ZnSeO4 [P2/c], (001) surface, 9.6 Å film by PBE (remark: doubtful: the cells may differ in a second way, such as a distortion that only some of them made, so their differences needn't come from the stated change) -> ionization potential 8.20 eV
3R-MoSSe [R3m], sheet, 1 layer by HSE06@PBE (remark: doubtful) -> CBM depth below vacuum 3.15 eV